First-principles data

a (100)-oriented strontium trisulfide surface (P-421m) (6.7 Å thick) was studied in r²SCAN, where its computed direct band gap equals 1.786 eV. NbW (Fd-3m) was studied in PET-OMat-S (machine-learned potential), where its V/N equals 17.1 Å³/atom. HgZn3S2Se2 (P3m1) was studied in r²SCAN, where its computed largest energy gap near the Fermi level equals 0.588 eV and its computed highest occupied to lowest unoccupied eigenvalue gap equals 0.588 eV. Within GGA-PBEsol, a (110)-oriented ScNbRuRh surface (F-43m) (8.9 Å thick) is found to have a density of states N(E) averaged over approximately E_F ± 0.2 eV of 0.674 states/eV per atom. The point defect Co_Cu in Cu2ZnSiS3Se (Cm) (1-in-8 replacement) was studied in r²SCAN, where its total magnetic moment per cell equals 2 μ_B and its maximum atom-resolved spin moment equals 1.762 μ_B. a (100)-oriented Ga5P3As2 surface (Imm2) (7.8 Å thick) was studied in mTASK, where its ionization potential equals 5.39 eV. The point defect Pt_Cu (site 1 of 2) in copper (C2/m) (1-in-27 replacement) was studied in HSE (remark: doubtful: it includes the strain energy of another functional's geometry), where its substitutional energy equals -0.89 eV. Cd substituting for Zn in ZnIn2S2Se2 (P1) (1 in 5) was studied in r²SCAN, where its substitutional energy equals 0.24 eV. The (100) surface of Zn3Sb2 (P-1) (4.2 Å film) was studied in r²SCAN, where its surface energy equals 0.34 J m-2. Within r²SCAN, laurionite-type HPbOI is found to have a computed direct band gap of 3.323 eV. a (10-10)-oriented dihafnium selenide surface (P63/mmc) (11.8 Å thick) was studied in GGA-PBEsol, where its computed band gap equals 0.00 eV. MoCo2Ni (I-4m2) was studied in PBEsol+DMFT, where its computed band gap equals 0.00 eV. Within r²SCAN, Cu2Sb2O2SSe (P4mm) is found to have a harmonic mean of the directional hole effective masses of 0.410 m0. Bi substituting for Si in BaSi2TeO8 (C2/m) (1 in 6) was studied in PBEsol+D3(BJ) (remark: doubtful: differences from other cells or methods may come from unequal k-meshes, smearings or other settings), where its maximum atom-resolved spin moment equals 0.330 μ_B. Within MACE-MPA-0 (machine-learned potential), TaCu2Co3Al3 (Amm2) is found to have a V/N of 13.0 Å³/atom. Within r²SCAN, the neutral point defect V_Mo in Sc3MoN4 (P2/c) (32-atom supercell, elemental reference states) is found to have an E_f of 3.06 eV. Within vdW-DF-cx, a (100)-oriented Y5PtS4 surface (I4/mmm) (3.9 Å thick) (remark: doubtful: it includes the strain energy of another functional's geometry) is found to have a surface energy of 1.47 J m-2. The point defect Hg_Au in La3Au3Sb4 (I-43d) (1-in-12 replacement) was studied in r²SCAN, where its unit-cell edge length a equals 10.23 Å, its mean distance between the dopant and its 8 nearest neighbours equals 3.066 Å and its relative variation of the volume per atom equals 0.613 %. Within HSE, Hf4ZnAlN2 (P-6m2) is found to have a density of states N(E) averaged over approximately E_F ± 0.4 eV of 0.244 states/eV per atom. Within MS-B86bl, Rb2NbCl6 (Fm-3m) is found to have a density of states N(E) averaged over approximately E_F ± 0.4 eV of 0.820 states/eV per atom. VSe (Pnma) was studied in PBEsol+DMFT, where its maximum long-time d-shell magnetic moment in the paramagnetic phase equals 0.322 μ_B, its largest equal-time local magnetic moment of any d shell equals 1.898 μ_B and its quasiparticle mass enhancement equals 1.425. Within BEEF-vdW, CaSc2O4 (Cmcm) (remark: doubtful: it includes the strain energy of another functional's geometry) is found to have an enthalpy of formation of -3.45 eV/atom. Co4PdNi (P-6m2) was studied in EAM (force field), where its elastic tensor component C44 equals 51.94 GPa, its ν_VRH equals 0.351, its longitudinal sound speed in the polycrystalline material equals 5.182 km s⁻¹, its polycrystalline shear wave velocity equals 2.483 km s⁻¹ and its Debye temperature derived from elastic moduli equals 364.6 K. Within SG4, Br substituting for B in YB6 (Pm-3m) (1 in 24) is found to have a density of states N(E) averaged over approximately E_F ± 0.4 eV of 0.124 states/eV per atom.